Calculated properties

At the PBEsol on HSE06 geometries level, Li on Mg's site in MgO (space group Fm-3m) (charge 0, spin 1/2, about C4v symmetry, nucleus: Mg with 6 O at 2.06 to 2.14 Å, 2.14 Å from the atom with the most spin, mean of 4 alike) (remark: HSE06, which gave the structure, may spread the hole too far; the isotropic part lacks core polarization) shows a ²⁵Mg isotropic hyperfine coupling constant of 1.57 MHz and a ²⁵Mg axial hyperfine parameter b (A∥ = a + 2b) of -0.06 MHz.